Calculated properties

Crystal, Space group, Functional, Result
Ti2LaRbS6, "P4/mmm, no. 123", GGA-PBEsol, density of states N(E) averaged over approximately EF ± 0.2 eV 0.222 states/eV per atom
purple plague (AuAl2), "Fm-3m, no. 225", optB88-vdW, density of states N(E) averaged over approximately EF ± 0.2 eV 0.310 states/eV per atom; ⟨vF⟩ 10.86 10⁵ m/s; Voigt–Reuss–Hill shear modulus 37.62 GPa; Hill Young's modulus EH 100.7 GPa; C11 138.2 GPa; C12 86.13 GPa